Computed values

Formula & Symmetry & Case & Functional & Remark & Result \\
\hline
SnAu$_8$ & I4/mmm & - & DFT (LDA) & doubtful & average DOS within approximately ±0.2 eV of the Fermi level 0.283 states/eV per atom \\
VRu3Si2 & P4/mmm & (110) surface, 6.2 Å film & DFT (r2SCAN) & - & average DOS within approximately ±0.2 eV of the Fermi level 0.463 states/eV per atom; max. atomic spin moment m$_s$ 0.000 Bohr magnetons \\
MoWC$_2$ & Imm2 & (100)-oriented surface, film 5.8 angstroms in thickness & hybrid DFT (HSE06) & - & average DOS within approximately ±0.2 eV of the Fermi level 0.424 states/eV per atom \\
Rh2NiIn3 & P-3m1 & (10-10) surface, 3.9 Å film & DFT-PBEsol & doubtful & average DOS within approximately ±0.2 eV of the Fermi level 0.441 states/eV per atom \\
HfSc$_3$C$_2$Sb$_2$ & P3m1 & (11-20)-oriented surface, film 8.4 angstroms in thickness & DFT (r2SCAN) & - & average DOS within approximately ±0.2 eV of the Fermi level 0.378 states/eV per atom \\
Ga$_2$Zn$_2$Pt$_2$Sc & R-3m & (0001)-oriented surface, film 13.8 angstroms in thickness & hybrid DFT (HSE06) & - & average DOS within approximately ±0.2 eV of the Fermi level 0.362 states/eV per atom \\
RhNiCuZn & F-43m & (110) surface, 6.1 Å film & DFT-PBEsol & - & average DOS within approximately ±0.2 eV of the Fermi level 1.214 states/eV per atom; spin polarisation near the Fermi level -40.94 %; max. atomic spin moment m$_s$ 0.362 Bohr magnetons \\
Ru$_2$SrBaO$_6$ & I-42m & - & DFT-PBEsol & - & average DOS within approximately ±0.2 eV of the Fermi level 0.532 states/eV per atom; spin polarisation near the Fermi level -11.61 %; max. atomic spin moment m$_s$ 0.929 Bohr magnetons \\
Fe$_5$B$_2$ & Cmmm & (100)-oriented surface, film 7.2 angstroms in thickness & AM05 & - & average DOS within approximately ±0.2 eV of the Fermi level 0.863 states/eV per atom; spin polarisation near the Fermi level -43.59 %; max. atomic spin moment m$_s$ 3.033 Bohr magnetons \\
CuNiIrBa & R3m & (11-20)-oriented surface, film 8.4 angstroms in thickness & hybrid DFT (HSE06) & - & average DOS within approximately ±0.2 eV of the Fermi level 0.346 states/eV per atom \\
Pd$_2$RuHf$_3$ & - & (110) film, approximately 9 Å thick & hybrid DFT (HSE06) & - & average DOS within approximately ±0.2 eV of the Fermi level 0.485 states/eV per atom \\
MoTa$_3$ & I4/mmm & - & optB86b-vdW & - & average DOS within approximately ±0.2 eV of the Fermi level 1.055 states/eV per atom \\
AlCu$_3$Ti$_2$ & Cmmm & - & BEEF-vdW & - & average DOS within approximately ±0.2 eV of the Fermi level 0.715 states/eV per atom; spin polarisation near the Fermi level 4.10 %; max. atomic spin moment m$_s$ 0.515 Bohr magnetons \\
RhNb$_8$ & I4/mmm & (110)-oriented surface, film 6.8 angstroms in thickness & DFT-PBEsol & - & average DOS within approximately ±0.2 eV of the Fermi level 1.157 states/eV per atom \\
Cr$_3$V$_5$ & P4/mmm & (110)-oriented surface, film 6.1 angstroms in thickness & r²SCAN+rVV10 & - & average DOS within approximately ±0.2 eV of the Fermi level 1.180 states/eV per atom \\
PtIrYSi$_2$ & P4/nmm & (100)-oriented surface, film 8.2 angstroms in thickness & DFT-PBEsol & - & average DOS within approximately ±0.2 eV of the Fermi level 0.542 states/eV per atom \\
Fe3Pt & I4/mmm & (100) surface, 5.5 Å film & hybrid DFT (HSE06) & doubtful: the run may have ended in a false, metastable or unconverged electronic or spin state & average DOS within approximately ±0.2 eV of the Fermi level 0.324 states/eV per atom; spin polarisation near the Fermi level -34.00 %; max. atomic spin moment m$_s$ 3.446 Bohr magnetons \\
YB$_2$C$_2$ & I4/mcm & (101)-oriented surface, film 8.5 angstroms in thickness & hybrid DFT (HSE06) & - & average DOS within approximately ±0.2 eV of the Fermi level 0.137 states/eV per atom \\
Hf$_2$MgC & R3m & - & r²SCAN+SOC & - & average DOS within approximately ±0.2 eV of the Fermi level 0.579 states/eV per atom; ⟨v$_F$⟩ 3.656 10⁵ m/s \\
Au$_4$Ni & I4/m & (110)-oriented surface, film 13.4 angstroms in thickness & DFT (LDA) & - & average DOS within approximately ±0.2 eV of the Fermi level 0.549 states/eV per atom \\
Al$_3$Cu$_2$NiHfSc$_2$ & Amm2 & (010)-oriented surface, film 17.9 angstroms in thickness & r²SCAN+rVV10 & - & average DOS within approximately ±0.2 eV of the Fermi level 0.541 states/eV per atom \\
AlCuPt$_2$ & I4/mmm & (100)-oriented surface, film 4.0 angstroms in thickness & r²SCAN+SOC & - & average DOS within approximately ±0.2 eV of the Fermi level 0.391 states/eV per atom \\
Ti$_4$C$_2$GeSn & P-6m2 & (11-20)-oriented surface, film 7.8 angstroms in thickness & hybrid DFT (HSE06) & - & average DOS within approximately ±0.2 eV of the Fermi level 0.346 states/eV per atom \\
Ir$_8$Mg & I4/mmm & (100)-oriented surface, film 8.2 angstroms in thickness & DFT-PBEsol & - & average DOS within approximately ±0.2 eV of the Fermi level 1.251 states/eV per atom \\
Ni$_2$MgSb & Fm-3m & (110)-oriented surface, film 10.8 angstroms in thickness & DFT-PBEsol & - & average DOS within approximately ±0.2 eV of the Fermi level 0.535 states/eV per atom \\
CuAg$_4$ & P4/nmm & (100)-oriented surface, film 11.4 angstroms in thickness & hybrid DFT (HSE06) & - & average DOS within approximately ±0.2 eV of the Fermi level 0.262 states/eV per atom \\
BiSnIn & P3m1 & (11-20)-oriented surface, film 3.4 angstroms in thickness & TM & doubtful & average DOS within approximately ±0.2 eV of the Fermi level 0.527 states/eV per atom \\
PtNi2 & - & (010) film, about 11 Å thick, with Fe for the outermost Ni & PBEsol+SOC & - & average DOS within approximately ±0.2 eV of the Fermi level 1.334 states/eV per atom; max. atomic spin moment m$_s$ 3.070 Bohr magnetons; maximum absolute m$_{orb}$ over all atomic sites 0.115 Bohr magnetons \\
NbTi & I4/mmm & (110)-oriented surface, film 8.2 angstroms in thickness & vdW-DF2 & - & average DOS within approximately ±0.2 eV of the Fermi level 1.486 states/eV per atom \\
W$_3$V$_2$Ti$_2$ & R-3m & (10-11)-oriented surface, film 11.2 angstroms in thickness & DFT (r2SCAN) & - & average DOS within approximately ±0.2 eV of the Fermi level 0.889 states/eV per atom; spin polarisation near the Fermi level -16.83 %; max. atomic spin moment m$_s$ 2.072 Bohr magnetons \\
La2AuGe & P4/mmm & (110) surface, 10.3 Å film & DFT-PBEsol & doubtful & average DOS within approximately ±0.2 eV of the Fermi level 0.815 states/eV per atom \\
SrPd2GaSn & P4/nmm & (100) surface, 6.9 Å film & DFT (r2SCAN) & - & average DOS within approximately ±0.2 eV of the Fermi level 0.604 states/eV per atom \\